First-principles data

CaGeN [P4/nmm] (+3% uniaxial strain along [001]) was studied in MACE-MPA-0 (machine-learned potential) (remark: without LO-TO splitting), where its top zone-centre optical mode equals 701 cm^-1. Within WC, CaLiBi [I4/mmm] (remark: without LO-TO splitting) is found to have a top zone-centre optical mode of 308 cm^-1.